According to B3LYP-D4/C-PCM with 12 explicit outer waters, aqueous [Te(C6H6O7)(OH)2(H2O)] (octahedral, singlet, ligand bound by 1 alcohol O and 2 carboxyl O, protonated at carboxyl O ×2; ligand, in any protonation state: citrate) has a mean d(Te–O_alcohol) of 2.012 angstrom, an average Te–O(carboxyl) bond length of 2.582 angstrom, an average Te–O distance to the hydroxo ligands of 1.965 angstrom, a mean bond length ⟨Te–O_w⟩ of 2.622 angstrom, a H-bond count with outer waters (solute as donor) of 6 and a count of accepted hydrogen bonds from outer-sphere water of 7.